LDA gives a rutile TiO2 supercell (8 formula units) with 1 Al substituting for Ti and 1 F for O ((101) layer lattice-matched by strain to RuO2, lowest in energy of the arrangements tried, space group P1, parent rutile cell axes, single domain under constant strain at 0 K) (remark: the same calculation in r2SCAN+rVV10 missed its lab check; for one orientation of the dopants; undoped rutile TiO2 comes out much too soft) an out-of-plane differential permittivity averaged over fields from −1 to +1 MV/cm of 92.9, an induced polarization along the film normal at E = 1 MV/cm (stiffer bias polarity) of 8.03 μC/cm² and a stored energy density at an out-of-plane field of 1 MV/cm in the stiffer direction of 3.95 J/cm³.
r²SCAN+rVV10 gives AlCl3 on 1 ML F-capped Si(111) (one F atop each top Si) (not dissociated, surface concentration 0.87E14 cm-2) (remark: not checked against measurements; an idealized termination) an E_ads (vs. ½ Al2Cl6) of 0.13 eV.
optB88-vdW//r²SCAN+rVV10 predicts that the reaction MoCl5 → MoCl4* + Cl* at a full inhibitor layer of acetylacetone (enol) (bound by Hacac → C5H7O2* + ½ H2; 2.7 per nm²) on bare W(110) (1.48 nm² cell) (remark: not checked against measurements; other bonds change too; the inhibitors move aside, over an unknown barrier) has a reaction energy with the products still adsorbed, referenced to the separated reactants of -1.16 eV.
scalar-relativistic LDA gives an isolated neutral Tc–Sb atom pair (zero of energy at infinitely separated atoms, lowest electronic state obtained) (remark: not checked against measurements) a V(r = 1.4 Å) of 43.87 eV, a V(r = 1.5 Å) of 27.85 eV, a V(r = 1.6 Å) of 16.61 eV, a V(r = 1.8 Å) of 3.823 eV, a V(r = 2 Å) of -1.596 eV and a V(r = 2.2 Å) of -3.433 eV.
PBE0-D3(BJ)//ωB97X-D3(BJ) predicts that the gas-phase dissociative ionization e⁻ + HNsBu2 → CH3CH2CH(CH3)NHC(CH3)CH2CH3⁺ + H + 2 e⁻ (parent molecule: di-sec-butylamine) has a thermochemical onset at 0 K of 8.29 eV.
RPBE on rescaled r²SCAN geometries gives a suspended (100)-oriented film, 0.75 nm in thickness, of cubic RuAl in Pm-3m (thickness 5 atomic layers, two Al-terminated surfaces, T = 300 K, I ∥ [010]) (remark: not checked against measurements) a G_ball/W of 4.76 G₀/nm, a Sharvin conductance per unit cross section G_Sh/A of 0.489 ×10¹⁵ S/m², a specific ballistic conductance (G/A) divided by its bulk value of 0.394 and a fraction of bulk conductivity at the same constant scattering time of 0.451.
r2SCAN gives an O vacancy near the interface of amorphous SiO2 on amorphous InGaZnO4 (1.2 Å into the amorphous InGaZnO4 from interface 2, at a site bonded to 3 In, Fermi level at the VBM of amorphous InGaZnO4, against O2 molecules) (remark: one site in one model; not converged with the cell's size; an unsure charge correction; not checked against measurements) an E_form(q = -2) of 7.78 eV.
r2SCAN predicts that a Ga atom (neighbours O at 1.81, 1.84, 1.86 and 1.89 Å; nearest metal Zn at 3.12 Å) in a-InGaZnO4 at a low density of 5.53 g/cm³ (no defects, quench #8) (remark: not checked against measurements; a learned potential made the glass) has an initial-state contribution to the Ga 1s binding energy shift from the average over Ga atoms in the defect-free film of 0.30 eV.
r2SCAN gives an O atom (bonded to 1 In and 2 Ga; 3.65 Å from the defect) at an O vacancy holding two H (charge +2; as one H on metal and a hydroxyl; the missing O was bonded to 1 In and 2 Zn; nearest metals Zn at 1.9 Å, In at 2.2 Å, Zn at 2.4 Å, In at 3.1 Å and Zn at 3.6 Å) in amorphous In-Ga-Zn oxide (In:Ga:Zn = 2:1:3) (remark: such values missed their lab check; a learned potential made the glass) a nuclear quadrupole coupling constant C_Q of ¹⁷O of 5.13 MHz and an electric-field-gradient (EFG) asymmetry η of 0.53.
r²SCAN+rVV10 predicts that a gain peak (mostly the O-H stretch of hydrogen-bonded OH bonded to two Hf; the 2nd highest in wavenumber of 3 such) in the infrared difference spectrum (after less before, reacting groups only, field normal to the surface, 20 cm-1 line width) of the step (O)2HfCl2* + H2O → (O)2HfCl(OH)* + HCl (earlier: HfCl4 binds at O-H and loses Cl as HCl, then the grafted group loses Cl as HCl to another O-H) on hydroxylated monoclinic HfO2(-111) slab carrying 2.3 bridging and 2.3 terminal OH groups per square nanometer (1.3 nm² per periodic cell) (remark: such values missed their lab check in r2SCAN+rVV10; the product may have lower forms) has a ν̃_harm of 3152 cm-1.
transition-state theory on ωB97M-V//r²SCAN+rVV10 predicts that the reaction Cl* + H* → HCl(g) (recombinative desorption; both atoms leave one Ge atom) with both atoms from the first of two neighbouring top atoms that aren't dimerised (GeH-Cl and GeH-H) on Ge(001)-2×1, otherwise covered with H, at −1.5% in-plane strain (in-plane supercell area 2.48 nm²) (remark: r2SCAN+rVV10 missed its lab check on barriers) has a log10 of the rate coefficient for crossing the barrier, in s⁻¹, at 300 °C of -4.9, a log10 of the rate coefficient for crossing the barrier, in s⁻¹, at 400 °C of -2.1 and a log10 of the rate coefficient for crossing the barrier, in s⁻¹, at 500 °C of 0.0.
PBE0-D3(BJ)//ωB97X-D3(BJ) gives the gas-phase dissociative ionization e⁻ + NH2Cl → NHCl⁺ + H + 2 e⁻ (remark: not checked against measurements; a ground state's spin is unsure) a thermochemical onset at 0 K of 14.11 eV.
LAK on r²SCAN geometries predicts that an In atom (with a share of the trapped electrons; neighbours O at 2.02, 2.08, 2.13 and 2.44 Å; nearest metal Zn at 2.72 Å; 2.02 Å from the defect) at an O vacancy (charge 0; the missing O was bonded to 1 In and 3 Zn; nearest metals Zn at 1.5 Å, Zn at 1.6 Å, In at 2.0 Å, Zn at 3.1 Å and Ga at 3.6 Å) in amorphous In-Ga-Zn oxide (In:Ga:Zn = 2:1:2) (remark: such values missed their lab check, which had only other elements; a learned potential made the glass; the sign means little, as η is near 1) has a ¹¹⁵In quadrupolar coupling constant C_Q of 187 MHz and an electric-field-gradient (EFG) asymmetry η of 0.96.
r²SCAN+rVV10//rev-vdW-DF2 gives the reaction OH* → H* + O* on Mo/Si-terminated tetragonal MoSi2(110) (remark: the same calculation in rev-vdW-DF2 missed its lab check) a transition-state energy relative to the adsorbed reactant of 0.79 eV.
scalar-relativistic r²SCAN predicts that an isolated neutral Y–Nb atom pair (lowest-energy state found, classical scattering from the repulsive branch, Nb incident on Y at rest, as a function of laboratory energy) (remark: not checked against measurements) has a nuclear stopping cross section per target atom at a projectile energy of 204 eV of 486 eV Å², a nuclear stopping cross section per target atom at a projectile energy of 613 eV of 942 eV Å², a nuclear stopping cross section per target atom at a projectile energy of 2045 eV of 1710 eV Å² and a nuclear stopping cross section per target atom at a projectile energy of 6135 eV of 2660 eV Å².
r²SCAN on r²SCAN+rVV10 geometries predicts that a freestanding corundum-type Al2O3 (α phase, R-3c) nanosheet with (0001) faces and a thickness of 7 cation layers (orientation given for a 4.8 × 4.8 × 13.0 Å bulk cell, 2×2 slab cell, adsorbate-free) (remark: not checked against measurements) has a γ_surf (mean of both faces) of 1.92 J m-2, an energy relative to the bulk α (corundum, R-3c) phase of 334.1 meV per cation and an absolute vacuum-level difference between the two surfaces of 0.01 eV.